optB86b-vdW on r2SCAN geometries run on Ta4N5 (space group I4/m), dissolved Ni, rich limits set by the pure elements or spontaneous vacancies, ignoring other compounds (remark: not checked against measurements) finished: equilibrium activation energy for diffusion by the interstitial mechanism, relative to its most stable site (Ta-rich limit) = 6.20 eV, equilibrium activation energy for diffusion by the interstitial mechanism, relative to its most stable site (N-rich limit) = 6.18 eV
PBEsol on r2SCAN geometries run on HfN (space group Fm-3m), dissolved Rh, rich limits set by the pure elements or spontaneous vacancies, ignoring other compounds (remark: not checked against measurements) finished: equilibrium activation energy for diffusion by the interstitial mechanism, relative to its most stable site (Hf-rich limit) = 6.36 eV, equilibrium activation energy for diffusion by the interstitial mechanism, relative to its most stable site (N-rich limit) = 7.37 eV
optB86b-vdW on r2SCAN geometries run on Hf (space group P6_3/mmc), Pd dissolved (remark: the same calculation in r2SCAN missed its lab check) finished: equilibrium E_a for interstitial diffusion, from the ground-state site = 2.42 eV
r²SCAN run on zirconium carbide (ZrC) (space group Fm-3m), Co dissolved, element-rich limits at μ_i = μ_i(pure element) or where a vacancy formation energy reaches zero, other compounds neglected (remark: not checked against measurements) finished: equilibrium activation energy for diffusion by the interstitial mechanism, relative to its most stable site (Zr-rich limit) = 2.50 eV, equilibrium activation energy for diffusion by the interstitial mechanism, relative to its most stable site (C-rich limit) = 2.01 eV
r²SCAN run on tantalum silicide (TaSi2) (space group P6_222), Ga dissolved, element-rich limits at μ_i = μ_i(pure element) or where a vacancy formation energy reaches zero, other compounds neglected (remark: not checked against measurements) finished: equilibrium activation energy for diffusion by the interstitial mechanism, relative to its most stable site (Ta-rich limit) = 5.44 eV, equilibrium activation energy for diffusion by the interstitial mechanism, relative to its most stable site (Si-rich limit) = 4.75 eV
r²SCAN run on iridium silicide (IrSi) (space group Pnma), Cr dissolved, element-rich limits at μ_i = μ_i(pure element) or where a vacancy formation energy reaches zero, other compounds neglected (remark: not checked against measurements) finished: equilibrium activation energy for diffusion by the interstitial mechanism, relative to its most stable site (Ir-rich limit) = 2.64 eV, equilibrium activation energy for diffusion by the interstitial mechanism, relative to its most stable site (Si-rich limit) = 4.08 eV
RPBE on r2SCAN geometries run on tantalum carbide (Ta2C) (space group P-3m1), Ga dissolved, element-rich limits at μ_i = μ_i(pure element) or where a vacancy formation energy reaches zero, other compounds neglected (remark: not checked against measurements) finished: equilibrium activation energy for diffusion by the interstitial mechanism, relative to its most stable site (Ta-rich limit) = 5.55 eV, equilibrium activation energy for diffusion by the interstitial mechanism, relative to its most stable site (C-rich limit) = 6.54 eV
optB86b-vdW on r2SCAN geometries run on TiSi2 (space group Cmcm), dissolved Sn, rich limits set by the pure elements or spontaneous vacancies, ignoring other compounds (remark: not checked against measurements) finished: equilibrium activation energy for diffusion by the interstitial mechanism, relative to its most stable site (Ti-rich limit) = 7.42 eV, equilibrium activation energy for diffusion by the interstitial mechanism, relative to its most stable site (Si-rich limit) = 6.58 eV